We ran SOGGA on Na2HfZr3N6 (Cm) (remark: doubtful: it includes the strain energy of another functional's geometry) and found that its energy of mixing ΔE_mix (reference states: NaHf2N3 and NaZr2N3, both in space group P-3m1) is 0.980 meV per atom.